DFT results

VKRb3Cl6 (R-3c, rhombohedral)
functional: r²SCAN+U+rVV10
quadrupole coupling size (K): 3.85 MHz
highest NQR line (K): 1.92 MHz
field gradient Vzz (V): -0.033 ×10²¹ V/m²
field gradient's asymmetry (V): 0.00
quadrupole coupling size (V): 0.041 MHz
highest NQR line (V): 0.009 MHz

C10H9NO6Zn (P-1, triclinic)
functional: r²SCAN+rVV10
quadrupole coupling size (Zn): 10.3 MHz
highest NQR line (Zn): 2.76 MHz

InNi2Lu2 (P4/mbm, tetragonal)
functional: r²SCAN
quadrupole coupling size (Ni): 26.2 MHz
highest NQR line (Ni): 13.1 MHz
field gradient Vzz (In): 10.7 ×10²¹ V/m²
field gradient's asymmetry (In): 0.00
quadrupole coupling size (In): 200 MHz
highest NQR line (In): 33.3 MHz

Zn2GdCeAs2O2 (P4mm, tetragonal)
functional: r²SCAN
quadrupole coupling size (Zn): 2.52 MHz
highest NQR line (Zn): 0.735 MHz
field gradient Vzz (O): -0.88 ×10²¹ V/m²
field gradient's asymmetry (O): 0.01
quadrupole coupling size (O): 0.547 MHz
highest NQR line (O): 0.164 MHz

Ti2Pt3Cu3 (R32)
functional: r²SCAN
quadrupole coupling size (Cu): 23.3 MHz
highest NQR line (Cu): 12.4 MHz

Eu2CaSbO6 (P21/c, monoclinic)
functional: r²SCAN
quadrupole coupling size (Sb): 27.8 MHz
highest NQR line (Sb): 7.75 MHz

ordered In0.5Ga0.5F2 (C2/c, monoclinic)
functional: r²SCAN+rVV10
quadrupole coupling size (Ga): 23.9 MHz
highest NQR line (Ga): 13.6 MHz

ZrMoC2 (R-3m)
functional: r²SCAN
quadrupole coupling size (Mo): 4.04 MHz
highest NQR line (Mo): 1.21 MHz
field gradient Vzz (C): -0.41 ×10²¹ V/m²
field gradient's asymmetry (C): 0.00

Ca2Ra2Sb2O (I4/mmm, tetragonal)
functional: r²SCAN+rVV10
quadrupole coupling size (O): 0.074 MHz
highest NQR line (O): 0.022 MHz

BaGeSe3 (Cmce, orthorhombic)
functional: r²SCAN+rVV10
quadrupole coupling size (Ge): 32.4 MHz
highest NQR line (Ge): 5.37 MHz

Cs2Sn3Sb2S10 (P21/c)
functional: r²SCAN+rVV10
quadrupole coupling size (Sb): 353 MHz
highest NQR line (Sb): 104 MHz

VHfSe4 (C2/m, monoclinic)
functional: r²SCAN+rVV10
quadrupole coupling size (V): 3.47 MHz
highest NQR line (V): 0.689 MHz

C14H16N6NiO4S2 (P-1)
functional: r²SCAN+rVV10
quadrupole coupling size (S): 36.5 MHz
highest NQR line (S): 18.3 MHz

AlCu3Pd4 (I4/mmm, tetragonal)
functional: r²SCAN
quadrupole coupling size (Al): 0.159 MHz
highest NQR line (Al): 0.048 MHz

CdCu2BaF8 (I422, tetragonal)
functional: r²SCAN+U
quadrupole coupling size (Cu): 81.3 MHz
highest NQR line (Cu): 40.7 MHz
field gradient Vzz (Cd): 1.19 ×10²¹ V/m²
field gradient's asymmetry (Cd): 0.00
field gradient Vzz (F): 9.27 ×10²¹ V/m²
field gradient's asymmetry (F): 0.45

GaHg3AsSCl4 (P63mc, hexagonal)
functional: r²SCAN+rVV10
quadrupole coupling size (As): 24.6 MHz
highest NQR line (As): 12.3 MHz
field gradient Vzz (S): -4.24 ×10²¹ V/m²
field gradient's asymmetry (S): 0.00
quadrupole coupling size (S): 7.11 MHz
highest NQR line (S): 3.55 MHz

Zn4Mg2Sr (I4/mmm, tetragonal)
functional: r²SCAN
quadrupole coupling size (Mg): 0.565 MHz
highest NQR line (Mg): 0.170 MHz
field gradient Vzz (Zn): -2.23 ×10²¹ V/m²
field gradient's asymmetry (Zn): 0.34
quadrupole coupling size (Zn): 6.57 MHz
highest NQR line (Zn): 1.93 MHz

Ga7ZnCa2 (P-4m2, tetragonal)
functional: r²SCAN
quadrupole coupling size (Zn): 12.1 MHz
highest NQR line (Zn): 3.63 MHz

Pd5MnSb (P4/mmm, tetragonal)
functional: r²SCAN
quadrupole coupling size (Sb): 55.7 MHz
highest NQR line (Sb): 16.7 MHz

Hf(HPO3)2 (P-3m1)
functional: r²SCAN+rVV10
quadrupole coupling size (O): 5.53 MHz
highest NQR line (O): 1.66 MHz

MgSrBaSbP (Cmc21, orthorhombic)
functional: r²SCAN+rVV10
quadrupole coupling size (Sr): 23.1 MHz
highest NQR line (Sr): 3.59 MHz
field gradient Vzz (Mg): -1.21 ×10²¹ V/m²
field gradient's asymmetry (Mg): 0.30
quadrupole coupling size (Mg): 5.83 MHz
highest NQR line (Mg): 1.72 MHz

TaHo2LaO7 (Cmcm, orthorhombic)
functional: r²SCAN
quadrupole coupling size (Ta): 2339 MHz
highest NQR line (Ta): 499 MHz

ZrPtZn (Pnma)
functional: r²SCAN
quadrupole coupling size (Zn): 9.72 MHz
highest NQR line (Zn): 2.67 MHz

La2ON (R-3m, rhombohedral)
functional: r²SCAN
quadrupole coupling size (O): 0.157 MHz
highest NQR line (O): 0.047 MHz
field gradient Vzz (N): 0.20 ×10²¹ V/m²
field gradient's asymmetry (N): 0.00
quadrupole coupling size (N): 0.097 MHz
highest NQR line (N): 0.073 MHz